Computed values

With HSE06 on r²SCAN geometries, we obtain for a Zn atom (bonded to 4 O; 3.57 Å from the defect) at an O vacancy with one H 2.5 Å away (charge -1; as H on metal; the missing O was bonded to 1 Ga and 2 Zn; the metals nearest to the vacant site are Zn at 1.3 Å, Ga at 1.7 Å, Ga at 2.8 Å, Zn at 2.9 Å and Zn at 3.4 Å) in a-In–Ga–Zn–O with cation ratio In:Ga:Zn = 1:3:6 (remark: such values missed their lab check; a learned potential made the glass; metals trap two of the electrons, and in HSE06 such forms are almost never as stable as charge +1) a quadrupole coupling C_Q of ⁶⁷Zn of -14.0 MHz.
Calculations on a Zn atom (bonded to 4 O; to 3 O without the defect; 2.53 Å from the defect) at interstitial H (charge -1; as a hydroxyl; nearest metals Zn at 2.4 Å, Zn at 2.5 Å, Zn at 2.5 Å, Zn at 2.6 Å and Ga at 2.8 Å) in amorphous Ga-Zn oxide (Ga:Zn = 1:5) with r²SCAN (remark: such values missed their lab check; a learned potential made the glass; metals trap two of the electrons, and in HSE06 such forms are almost never as stable as charge +1; includes a lasting rearrangement of the glass) yield a quadrupole coupling C_Q of ⁶⁷Zn of 24.9 MHz and a field-gradient asymmetry η of 0.53.
With r²SCAN, we obtain for a Zn atom (bonded to 4 O; 2.69 Å from the defect) at interstitial H (charge -1; as H on metal; nearest metals Zn at 1.7 Å, Zn at 1.8 Å, Zn at 2.3 Å, Zn at 2.4 Å and Zn at 2.7 Å) in non-crystalline Ga-Zn oxide of metal composition Ga:Zn = 1:1 (remark: such values missed their lab check; a learned potential made the glass; usually not the lowest form at this charge; includes a lasting rearrangement of the glass) a quadrupole coupling C_Q of ⁶⁷Zn of 13.7 MHz and a field-gradient asymmetry η of 0.78.
With LAK on r²SCAN geometries, we obtain for a Zn atom (bonded to 4 O; 3.88 Å from the defect) at interstitial H (charge -1; as H on metal; nearest metals Zn at 1.6 Å, Zn at 1.8 Å, Ga at 3.2 Å, Ga at 3.4 Å and Zn at 3.5 Å) in amorphous Ga-Zn oxide (Ga:Zn = 1:2) (remark: such values missed their lab check; a learned potential made the glass; usually not the lowest form at this charge; includes a lasting rearrangement of the glass; the sign means little, as η is near 1) a quadrupole coupling C_Q of ⁶⁷Zn of 11.6 MHz.